Calculated properties

compound	space group	case	functional	result
KSe2Sm	R-3m	+1% [11-20] uniaxial strain	PET-OMat-S (machine-learned potential)	E_strain 0.545 meV atom⁻¹; uniaxial stress (tension positive) 0.578 GPa
NbNi2Al8	Immm	+4.5% biaxial strain in the (100) plane, other dimensions held	r²SCAN+rVV10	E_strain 46.70 meV atom⁻¹; mean in-plane normal stress in the tension-positive convention 10.30 GPa
wolframite InTaO4	P2/c	+2.25% shear strain between [100] and [010]	DFT-PBEsol	E_strain 1.412 meV atom⁻¹; τ_shear 1.660 GPa
In4Ga2AlAs7	C2	+1.6% biaxial strain in the (001) plane, other dimensions held	DFT-PBEsol	E_strain 5.146 meV atom⁻¹; mean in-plane normal stress in the tension-positive convention 2.089 GPa
PtS4Zr	P2/m	uniaxial strain ∥ [001]: +1%, transverse dimensions constant	PET-OMat-S+D3(BJ) (machine-learned potential)	E_strain 0.649 meV atom⁻¹; uniaxial stress (tension positive) 0.990 GPa
CoCr8	I4/mmm	+1.2% [100] uniaxial strain	SevenNet-l3i5 (machine-learned potential)	E_strain 0.636 meV atom⁻¹; uniaxial stress (tension positive) 1.445 GPa
Al5GaP6	P31m	+0.5% [11-20] uniaxial strain	SevenNet-l3i5 (machine-learned potential)	E_strain 0.183 meV atom⁻¹; uniaxial stress (tension positive) 0.567 GPa
alpha-Ga2O3	R-3c	biaxial ε∥ = -2.4%, (10-10) plane	MACE-MPA-0 (machine-learned potential)	E_strain 12.04 meV atom⁻¹; mean in-plane normal stress in the tension-positive convention -8.274 GPa
D019 Co3W	-	biaxial ε∥ = +1.2%, (0001) plane	PET-OMat-S (machine-learned potential)	E_strain 5.353 meV atom⁻¹; mean in-plane normal stress in the tension-positive convention 6.118 GPa
CaPd4O8	R-3m	-1.5% biaxial strain in the (0001) plane	DFT-r2SCAN	E_strain 4.588 meV atom⁻¹; mean in-plane normal stress in the tension-positive convention -3.575 GPa
anti-La2O3-type Mg3N2	-	biaxial ε∥ = +1.5%, (11-20) plane	MACE-MPA-0 (machine-learned potential)	E_strain 3.285 meV atom⁻¹; mean in-plane normal stress in the tension-positive convention 2.976 GPa
GeSi5	C222	biaxial ε∥ = +1.5%, (001) plane	SG4	E_strain 4.439 meV atom⁻¹; mean in-plane normal stress in the tension-positive convention 2.328 GPa
BaSb2Zn	P4/nmm	biaxial ε∥ = +2.4%, (001) plane	DFT-HSE06	E_strain 9.929 meV atom⁻¹; mean in-plane normal stress in the tension-positive convention 2.066 GPa
InNSc2Y	P4/mmm	biaxial ε∥ = +1.5%, (100) plane	MACE-MPA-0 (machine-learned potential)	E_strain 4.172 meV atom⁻¹; mean in-plane normal stress in the tension-positive convention 2.207 GPa
SSn5Te4	Imm2	biaxial ε∥ = +1.5%, (100) plane	N12	E_strain 2.428 meV atom⁻¹; mean in-plane normal stress in the tension-positive convention 0.879 GPa
Al4CaMg4N8Sr	P1	biaxial ε∥ = +0.75%, (001) plane	DFT-r2SCAN	E_strain 1.096 meV atom⁻¹; mean in-plane normal stress in the tension-positive convention 2.093 GPa